Simulation summary

T-phase (P4mm) PbZr<sub>0.5</sub>Ti<sub>0.5</sub>O<sub>3</sub> (001) layer between two grounded Cu (001) contacts, 17 cation planes thick, ending in PbO, ordered alloy, fcc Cu strained to fit the film, single domain, at the interface that the polarization points toward
functional: r2SCAN+rVV10
remark: not checked against measurements; an interface reacted
Pb(film)–Cu(electrode) contacts per unit interface area: 12.6 per nm²
shortest Pb(film)–Cu(electrode) distance: 2.69 Å
⟨d⟩ of Pb(film)–Cu(electrode) contacts: 2.79 Å